DFT results

| formula | space group | case | method | remark | strain enthalpy at 13.8% tensile strain [meV per atom] | strain enthalpy at 14.5% tensile strain [meV per atom] | strain enthalpy at 15% tensile strain [meV per atom] | strain enthalpy at 15.3% tensile strain [meV per atom] | strain enthalpy at 15.6% tensile strain [meV per atom] | strain enthalpy at 16.2% tensile strain [meV per atom] |
|---|---|---|---|---|---|---|---|---|---|---|
| tetragonal TaAl3 | #139 | D022 lattice held at a constant hydrostatic pressure of 8 GPa and strained in tension along [100], other stresses relaxed, stress and strain counted from the state at pressure | DFT (r2SCAN) | past the first instability in r2SCAN | 188.6 | 205.6 | 217.7 | 224.8 | 231.7 | 230.1 |